formula & symmetry & case & theory & result & lab value \\
\hline
orthorhombic PbO (lead oxide) & Imm2, No. 44 & +1.6% (001) biaxial strain & DFT-HSE06 & theoretical band-gap energy 1.99 eV & unstrained PbO (phase not stated): band gap = 2.0 eV \\
tetragonal Pd$_2$AgCu$_3$ intermetallic & P4/mmm, No. 123 & - & WC & average volume per atom 13.4 A^3/atom & - \\
rhombohedral CsAg$_2$RhF$_6$ (cesium silver rhodium fluoride) & R$\bar{3}$, No. 148 & - & TASK & electron effective mass m* 2.97 m_e & - \\
rhombohedral PbCd$_4$S$_4$Se & R3m, No. 160 & - & DFT-PBEsol & average volume per atom 27.1 A^3/atom & - \\
monoclinic IrPdIn intermetallic & C2/m, No. 12 & - & MACE-MPA-0 (machine-learned potential) & average volume per atom 16.5 A^3/atom & - \\
orthorhombic CdAsP & I2$_1$2$_1$2$_1$, No. 24 & - & DD-RSH-CAM & theoretical band-gap energy 1.19 eV & - \\
rhombohedral Al$_3$Ga$_2$P$_2$Sb$_3$ & R3m, No. 160 & - & PET-OMAD-S (machine-learned potential) & wavenumber of the lowest-lying optical phonon at the Brillouin zone centre (negative if imaginary) 34.60 cm⁻¹ & - \\
tetragonal ordered Ta$_{2.5}$Nb$_{0.5}$C$_2$ & P4/m, No. 83 & under 6 GPa & DFT-PBEsol & average volume per atom 11.6 A^3/atom & - \\